Simulation summary

According to GW (G₀W₀@HSE06), cubic CdO (cadmium(II) oxide) in Fm-3m has a calculated direct band gap of 2.53 eV, a quasiparticle renormalization factor Z at the VBM of 0.77 and a quasiparticle weight at the conduction band minimum of 0.84. Experiment gives it a smallest direct gap of 2.3 eV (approximate).